DFT results

[MACE-MPA-0 (machine-learned potential)] monoclinic KRbSn2SO2 (C2/m) (remark: doubtful: the cell and its end members may not have kept one structure): mixing enthalpy with respect to R-3m KRbSn2O3 and R-3m KRbSn2S3 = 17.85 meV per atom